Computed values

- In-Ga-Zn oxide (amorphous, 1:2:1 metal atomic ratio), In atom (with a share of the trapped electrons; neighbours O at 2.07, 2.15, 2.41 and 2.58 Å; nearest metal Ga at 2.64 Å; 1.35 Å from the defect) at an O vacancy (charge 0; the missing O was bonded to 3 In and 1 Ga; nearest metals In at 1.3 Å, Ga at 2.0 Å, In at 2.4 Å, In at 2.5 Å and Zn at 3.1 Å): HSE06 ΔSCF on r2SCAN geometries (remark: not checked against measurements; a learned potential made the glass) In 3d chemical shift in binding energy, referenced to the average of all In sites in the defect-free film 0.12 eV
- amorphous In-Ga-Zn oxide (In:Ga:Zn = 2:1:2), In atom (neighbours O at 2.09, 2.17, 2.18, 2.21, 2.34 and 2.54 Å; nearest metal Zn at 3.07 Å; 3.59 Å from the defect) at an O vacancy (charge +2; the missing O was bonded to 2 In and 2 Zn; nearest metals In at 2.4 Å, Zn at 2.7 Å, In at 2.8 Å, Zn at 3.2 Å and In at 3.6 Å): HSE06 ΔSCF on r2SCAN geometries (remark: not checked against measurements; a learned potential made the glass; includes a lasting rearrangement of the glass; without the cell's charged background, about 0.2 eV higher per unit of positive charge) In 3d chemical shift in binding energy, referenced to the average of all In sites in the defect-free film 0.32 eV
- amorphous InGaZnO4 quenched at 270 K/ps, In atom (with a share of the trapped electrons; neighbours O at 2.06, 2.15 and 2.63 Å; nearest metal In at 2.83 Å; 3.51 Å from the defect) at an O vacancy holding one H (charge -1; as H on metal; the missing O was bonded to 2 In, 1 Ga and 1 Zn; nearest metals Ga at 1.8 Å, Zn at 1.9 Å, In at 2.3 Å, In at 3.5 Å and In at 3.6 Å): r2SCAN ΔSCF (remark: not checked against measurements; a learned potential made the glass; metals trap two of the electrons, and in HSE06 such forms are almost never as stable as charge +1; includes a lasting rearrangement of the glass; without the cell's charged background, about 0.2 eV higher per unit of positive charge) In 3d chemical shift in binding energy, referenced to the average of all In sites in the defect-free film 0.03 eV
- amorphous In-Ga-Zn oxide (In:Ga:Zn = 4:2:3), In atom (neighbours O at 2.05, 2.07, 2.13 and 2.14 Å; H at 2.00 Å; nearest metal In at 3.30 Å; 2.0 Å from the defect) at interstitial H (charge -1; as H on metal; nearest metals In at 2.0 Å, In at 2.0 Å, In at 2.3 Å, Zn at 3.0 Å and Zn at 3.0 Å): LAK ΔSCF on r2SCAN geometries (remark: not checked against measurements; a learned potential made the glass; usually not the lowest form at this charge; includes a lasting rearrangement of the glass; without the cell's charged background, about 0.2 eV higher per unit of positive charge) In 3d chemical shift in binding energy, referenced to the average of all In sites in the defect-free film -0.14 eV
- In-Ga-Zn oxide (amorphous, 2:2:1 metal atomic ratio), In atom (with a share of the trapped electrons; neighbours O at 2.13, 2.22 and 2.32 Å; nearest metal In at 2.77 Å; 4.4 Å from the defect) at interstitial H (charge -1; as a hydroxyl; nearest metals In at 2.5 Å, In at 2.7 Å, Ga at 2.8 Å, In at 2.8 Å and In at 2.9 Å): LAK ΔSCF on r2SCAN geometries (remark: not checked against measurements; a learned potential made the glass; metals trap two of the electrons, and in HSE06 such forms are almost never as stable as charge +1; without the cell's charged background, about 0.2 eV higher per unit of positive charge) In 3d chemical shift in binding energy, referenced to the average of all In sites in the defect-free film -0.01 eV
- In-Ga-Zn oxide (amorphous, 2:1:1 metal atomic ratio), In atom (neighbours O at 2.02, 2.08, 2.12, 2.13 and 2.15 Å; nearest metal In at 3.12 Å), sample 7, generated by quenching, no defect introduced: HSE06 ΔSCF on r2SCAN geometries (remark: not checked against measurements; a learned potential made the glass) In 3d chemical shift in binding energy, referenced to the average of all In sites in the defect-free film -0.11 eV
- In-Ga-Zn oxide (amorphous, 3:1:1 metal atomic ratio), In atom (neighbours O at 2.09, 2.10, 2.17, 2.20, 2.23 and 2.31 Å; nearest metal In at 3.14 Å), sample 3, generated by quenching, no defect introduced: LAK ΔSCF on r2SCAN geometries (remark: not checked against measurements; a learned potential made the glass) In 3d chemical shift in binding energy, referenced to the average of all In sites in the defect-free film -0.29 eV
- amorphous In3GaZn2O8 with an amorphous HfO2 overlayer, In atom (bonded to 5 O at 2.09 to 2.18 Å; 1.5 Å into the amorphous In3GaZn2O8 from the interface) in a stack: HSE06 ΔSCF (remark: atoms' shifts narrowly missed their lab check; one small model of the interface) In 3d core-electron binding energy shift (ΔCEBE), with the a-In3GaZn2O8 interior average set to zero 0.02 eV
- zinc-blende InP in F-43m, No. 216, In_i, charge +1, atom: In with 4 P at 2.53 to 2.69 Å and 1 In at 3.09 Å, bonded to the defect's own In: r2SCAN ΔSCF (remark: such values missed their lab check, which had only other elements; one k-point can split like atoms by about 0.3 eV) In 3d XPS chemical shift relative to the defect-free host 0.39 eV, initial-state component of the indium 3d XPS chemical shift, referenced to the defect-free host 0.45 eV, final-state contribution to the In 3d core-level shift relative to the perfect crystal -0.06 eV
- amorphous In-Ga-Zn oxide (In:Ga:Zn = 10:1:1), In atom (with a share of the trapped electrons; neighbours O at 2.08, 2.11, 2.21 and 2.42 Å; nearest metal In at 2.91 Å; 3.49 Å from the defect) at interstitial H (charge -1; as a hydroxyl; nearest metals Ga at 2.4 Å, In at 2.4 Å, Zn at 2.6 Å, In at 2.8 Å and In at 3.1 Å): HSE06 ΔSCF on r2SCAN geometries (remark: not checked against measurements; a learned potential made the glass; metals trap two of the electrons, and in HSE06 such forms are almost never as stable as charge +1; includes a lasting rearrangement of the glass; without the cell's charged background, about 0.2 eV higher per unit of positive charge) In 3d chemical shift in binding energy, referenced to the average of all In sites in the defect-free film -0.20 eV
- amorphous In-Ga-Zn oxide (In:Ga:Zn = 5:1:3), In atom (neighbours O at 2.20, 2.23, 2.23, 2.25, 2.30 and 2.44 Å; H at 1.88 Å; nearest metal Zn at 3.08 Å; 1.88 Å from the defect) at interstitial H (charge -1; as H on metal; nearest metals In at 1.9 Å, In at 1.9 Å, In at 2.5 Å, In at 2.8 Å and Zn at 3.3 Å): LAK ΔSCF on r2SCAN geometries (remark: not checked against measurements; a learned potential made the glass; usually not the lowest form at this charge; without the cell's charged background, about 0.2 eV higher per unit of positive charge) In 3d chemical shift in binding energy, referenced to the average of all In sites in the defect-free film -0.17 eV
- a-In2O3, In atom (neighbours O at 2.11, 2.12, 2.17, 2.20, 2.25 and 2.54 Å; nearest metal In at 3.21 Å; 2.58 Å from the defect) at interstitial H (charge +1; as a hydroxyl; nearest metals In at 2.6 Å, In at 2.6 Å, In at 2.6 Å, In at 3.1 Å and In at 3.5 Å): r2SCAN ΔSCF (remark: not checked against measurements; a learned potential made the glass; without the cell's charged background, about 0.2 eV higher per unit of positive charge) In 3d chemical shift in binding energy, referenced to the average of all In sites in the defect-free film 0.32 eV
- amorphous In2O3 with an amorphous HfO2 overlayer, In atom (bonded to 4 O at 2.06 to 2.16 Å; 0.9 Å into the amorphous HfO2 from the interface) in a stack: r2SCAN ΔSCF on HSE06 geometries (remark: atoms' shifts narrowly missed their lab check; one small model of the interface; includes this model's interface dipole) In 3d core-electron binding energy shift (ΔCEBE), with the a-In2O3 interior average set to zero 0.28 eV
- amorphous indium gallium oxide with an atomic In:Ga ratio of 1:5, In atom (neighbours O at 2.05, 2.10, 2.11, 2.16, 2.25 and 2.36 Å; nearest metal Ga at 3.00 Å), sample 1, generated by quenching, no defect introduced: HSE06 ΔSCF on r2SCAN geometries (remark: not checked against measurements; a learned potential made the glass) In 3d chemical shift in binding energy, referenced to the average of all In sites in the defect-free film -0.39 eV
- amorphous indium gallium oxide with an atomic In:Ga ratio of 3:1, metal with a share of the trapped electrons at an O vacancy (charge 0): LAK ΔSCF on r2SCAN geometries (remark: not checked against measurements; a learned potential made the glass; some sites may ionize in a larger cell; some sites aren't minima in HSE06; some sites include a lasting rearrangement of the glass) In 3d XPS binding-energy shift from the element's average in the defect-free film (mean over the 5 sites 5-fold coordinated by O) -0.31 eV
- amorphous In-Zn oxide (In:Zn = 5:1), In atom (neighbours O at 2.07, 2.09, 2.11, 2.11 and 2.23 Å; nearest metal Zn at 3.10 Å), defect-free, quenched sample 2: LAK ΔSCF on r2SCAN geometries (remark: not checked against measurements; a learned potential made the glass) In 3d chemical shift in binding energy, referenced to the average of all In sites in the defect-free film 0.03 eV
- amorphous indium zinc oxide with an atomic In:Zn ratio of 1:3, In atom (with a share of the trapped electrons; neighbours O at 2.12, 2.24, 2.31, 2.33 and 2.33 Å; nearest metal Zn at 2.84 Å; 2.01 Å from the defect) at an O vacancy (charge 0; the missing O was bonded to 3 In and 1 Zn; nearest metals In at 2.0 Å, In at 2.0 Å, In at 2.7 Å, Zn at 2.7 Å and Zn at 2.9 Å): LAK ΔSCF on r2SCAN geometries (remark: not checked against measurements; a learned potential made the glass; it may ionize in a larger cell) In 3d chemical shift in binding energy, referenced to the average of all In sites in the defect-free film -0.51 eV
- In-Ga-Zn oxide (amorphous, 3:2:1 metal atomic ratio), In atom (neighbours O at 2.01, 2.06, 2.11 and 2.15 Å; nearest metal Ga at 3.27 Å; 3.5 Å from the defect) at interstitial H (charge +1; as a hydroxyl; nearest metals Ga at 2.4 Å, Ga at 2.7 Å, In at 2.8 Å, Ga at 3.1 Å and Ga at 3.4 Å): LAK ΔSCF on r2SCAN geometries (remark: not checked against measurements; a learned potential made the glass; without the cell's charged background, about 0.2 eV higher per unit of positive charge) In 3d chemical shift in binding energy, referenced to the average of all In sites in the defect-free film 0.67 eV
- amorphous InGa3Zn2O8 with an amorphous HfO2 overlayer, In atom (bonded to 4 O at 2.09 to 2.36 Å and 1 In at 2.99 Å; 1.9 Å from the defect's centre; 3.5 Å into the amorphous InGa3Zn2O8 from the interface) at an O vacancy (charge 0; 4.1 Å into the amorphous InGa3Zn2O8 from the interface) in a stack: HSE06 ΔSCF (remark: atoms' shifts narrowly missed their lab check; one small model of the interface; includes a wider rearrangement of the stack) core-level shift (CLS) of In 3d from its mean binding energy inside the pristine (defect-free) amorphous InGa3Zn2O8 -0.51 eV
- amorphous indium gallium oxide with an atomic In:Ga ratio of 1:1, In atom (with a share of the trapped electrons; neighbours O at 2.14, 2.16, 2.30, 2.31 and 2.38 Å; nearest metal In at 3.02 Å; 3.11 Å from the defect) at interstitial H (charge -1; as a hydroxyl; nearest metals Ga at 2.4 Å, Ga at 2.4 Å, Ga at 2.6 Å, In at 2.9 Å and In at 3.1 Å): HSE06 ΔSCF on r2SCAN geometries (remark: not checked against measurements; a learned potential made the glass; it may ionize in a larger cell; metals trap two of the electrons, and in HSE06 such forms are almost never as stable as charge +1; includes a lasting rearrangement of the glass; without the cell's charged background, about 0.2 eV higher per unit of positive charge) In 3d chemical shift in binding energy, referenced to the average of all In sites in the defect-free film -0.14 eV
- amorphous In3GaZn2O8 with an amorphous Al2O3 overlayer, In atom (bonded to 5 O at 2.06 to 2.31 Å and 1 F at 2.27 Å; bonded to the added F; 6.6 Å into the amorphous In3GaZn2O8 from the interface) at an O vacancy with added 2 F (charge 0; 6.6 Å into the amorphous In3GaZn2O8 from the interface) in a stack: r2SCAN ΔSCF on HSE06 geometries (remark: atoms' shifts narrowly missed their lab check; one small model of the interface; includes a wider rearrangement of the stack) core-level shift (CLS) of In 3d from its mean binding energy inside the pristine (defect-free) amorphous In3GaZn2O8 0.05 eV
- In-Ga-Zn oxide (amorphous, 4:1:1 metal atomic ratio), In atom (neighbours O at 2.13, 2.22, 2.25, 2.27 and 2.36 Å; H at 1.91 Å; nearest metal Ga at 3.17 Å; 1.91 Å from the defect) at an O vacancy holding one H (charge +1; as H on metal; the missing O was bonded to 3 In and 1 Ga; nearest metals In at 2.1 Å, Ga at 2.2 Å, In at 2.3 Å, In at 2.7 Å and Zn at 3.0 Å): r2SCAN ΔSCF (remark: not checked against measurements; a learned potential made the glass; without the cell's charged background, about 0.2 eV higher per unit of positive charge) In 3d chemical shift in binding energy, referenced to the average of all In sites in the defect-free film 0.49 eV
- amorphous In-Zn oxide (In:Zn = 1:5), In atom (neighbours O at 2.11, 2.17, 2.23 and 2.30 Å; H at 1.74 Å; nearest metal Zn at 3.05 Å; 1.74 Å from the defect) at an O vacancy holding two H (charge 0; as two H on metals; the missing O was bonded to 3 In; nearest metals In at 2.0 Å, In at 2.3 Å, In at 2.8 Å, Zn at 3.5 Å and Zn at 3.6 Å): HSE06 ΔSCF on r2SCAN geometries (remark: not checked against measurements; a learned potential made the glass) In 3d chemical shift in binding energy, referenced to the average of all In sites in the defect-free film 0.17 eV
- In-Ga-Zn oxide (amorphous, 1:3:2 metal atomic ratio), In atom (neighbours O at 2.09, 2.17, 2.21 and 2.30 Å; H at 1.80 Å; nearest metal Zn at 3.01 Å; 1.8 Å from the defect) at interstitial H (charge -1; as H on metal; nearest metals In at 1.8 Å, Zn at 2.2 Å, Zn at 2.9 Å, Zn at 2.9 Å and Ga at 3.1 Å): r2SCAN ΔSCF (remark: not checked against measurements; a learned potential made the glass; usually not the lowest form at this charge; includes a lasting rearrangement of the glass; without the cell's charged background, about 0.2 eV higher per unit of positive charge) In 3d chemical shift in binding energy, referenced to the average of all In sites in the defect-free film 0.17 eV
- amorphous indium zinc oxide with an atomic In:Zn ratio of 1:2, In atom (with a share of the trapped electrons; neighbours O at 2.18, 2.20, 2.26 and 2.36 Å; nearest metal Zn at 2.68 Å; 3.21 Å from the defect) at interstitial H (charge -1; as a hydroxyl; nearest metals Zn at 2.5 Å, Zn at 2.5 Å, Zn at 2.7 Å, In at 2.9 Å and Zn at 3.1 Å): HSE06 ΔSCF on r2SCAN geometries (remark: not checked against measurements; a learned potential made the glass; it may ionize in a larger cell; metals trap two of the electrons, and in HSE06 such forms are almost never as stable as charge +1; includes a lasting rearrangement of the glass; without the cell's charged background, about 0.2 eV higher per unit of positive charge) In 3d chemical shift in binding energy, referenced to the average of all In sites in the defect-free film -0.34 eV
- amorphous In-Zn oxide (In:Zn = 1:1), metal with a share of the trapped electrons at an O vacancy (charge 0): r2SCAN ΔSCF (remark: not checked against measurements; a learned potential made the glass; some sites may ionize in a larger cell; some sites aren't minima in HSE06; some sites include a lasting rearrangement of the glass) average In 3d binding energy shift for 15 sites occupied by In, with respect to the In average in the defect-free film -0.15 eV, minimum In 3d core-level binding-energy shift over 15 In sites (relative to the In mean in the defect-free film) -0.63 eV, In 3d core-level binding energy shift relative to the In average in the defect-free film (maximum over 15 sites where the atom is In) 0.20 eV, 1σ spread of the In 3d core-level binding-energy shift over 15 sites where that atom is In 0.20 eV, In 3d XPS binding-energy shift from the element's average in the defect-free film (mean over the 5 sites 3-fold coordinated by O) -0.12 eV, In 3d XPS binding-energy shift from the element's average in the defect-free film (mean over the 6 sites 4-fold coordinated by O) -0.16 eV
- In-Ga-Zn oxide (amorphous, 1:1:2 metal atomic ratio), In atom (neighbours O at 2.09, 2.13, 2.22, 2.22, 2.26 and 2.26 Å; nearest metal Zn at 3.13 Å), sample 2, generated by quenching, no defect introduced: HSE06 ΔSCF on r2SCAN geometries (remark: not checked against measurements; a learned potential made the glass) In 3d chemical shift in binding energy, referenced to the average of all In sites in the defect-free film -0.29 eV
- amorphous indium gallium oxide with an atomic In:Ga ratio of 2:1, In atom (neighbours O at 2.14, 2.14, 2.18, 2.23, 2.30 and 2.55 Å; nearest metal Ga at 3.12 Å), sample 1, generated by quenching, no defect introduced: HSE06 ΔSCF on r2SCAN geometries (remark: not checked against measurements; a learned potential made the glass) In 3d chemical shift in binding energy, referenced to the average of all In sites in the defect-free film -0.09 eV
- In-Ga-Zn oxide (amorphous, 2:1:3 metal atomic ratio), In atom (with a share of the trapped electrons; neighbours O at 2.15, 2.31, 2.35 and 2.40 Å; nearest metal Zn at 2.76 Å; 4.5 Å from the defect) at interstitial H (charge -1; as a hydroxyl; nearest metals Zn at 2.4 Å, Zn at 2.6 Å, In at 2.7 Å, In at 2.7 Å and Zn at 2.8 Å): r2SCAN ΔSCF (remark: not checked against measurements; a learned potential made the glass; it may ionize in a larger cell; metals trap two of the electrons, and in HSE06 such forms are almost never as stable as charge +1; includes a lasting rearrangement of the glass; without the cell's charged background, about 0.2 eV higher per unit of positive charge) In 3d chemical shift in binding energy, referenced to the average of all In sites in the defect-free film -0.61 eV
- amorphous InGaZnO4 with an amorphous HfO2 overlayer, In atom (bonded to 5 O at 2.07 to 2.21 Å; 2.6 Å from the defect's centre; 4.5 Å into the amorphous InGaZnO4 from the interface) at an O vacancy (charge +2; 5.2 Å into the amorphous InGaZnO4 from the interface) in a stack: HSE06 ΔSCF (remark: atoms' shifts narrowly missed their lab check; one small model of the interface; includes a wider rearrangement of the stack; atoms move off their sites) In 3d core-level shift (CLS) referenced to the same atom in the defect-free cell 0.57 eV
- CuAu-I ordered In0.5Ga0.5As in P-4m2, No. 115, As_i, In and Ga in alternate (001) planes (the real alloy is mostly random), charge +1, atom: In with 4 As at 2.63 to 2.69 Å, 4.1 Å from the defect: r2SCAN ΔSCF (remark: such values missed their lab check, which had only other elements; one k-point can split like atoms by about 0.3 eV) In 3d XPS chemical shift relative to the defect-free host 0.32 eV, initial-state component of the indium 3d XPS chemical shift, referenced to the defect-free host 0.35 eV, final-state contribution to the In 3d core-level shift relative to the perfect crystal -0.03 eV
- amorphous In-Ga-Zn oxide (In:Ga:Zn = 1:1:4), In atom (with a share of the trapped electrons; neighbours O at 2.08, 2.11 and 2.12 Å; nearest metal In at 2.76 Å; 3.77 Å from the defect) at interstitial H (charge -1; as a hydroxyl; nearest metals Zn at 2.4 Å, Zn at 2.4 Å, Ga at 3.1 Å, In at 3.4 Å and Ga at 3.4 Å): r2SCAN ΔSCF (remark: not checked against measurements; a learned potential made the glass; metals trap two of the electrons, and in HSE06 such forms are almost never as stable as charge +1; without the cell's charged background, about 0.2 eV higher per unit of positive charge) In 3d chemical shift in binding energy, referenced to the average of all In sites in the defect-free film -0.35 eV